Simulation summary

[optB86b-vdW] Sn3S2Se4 (Cm), sheet, 2 layers (remark: doubtful): E_vac − E_CBM = 5.32 eV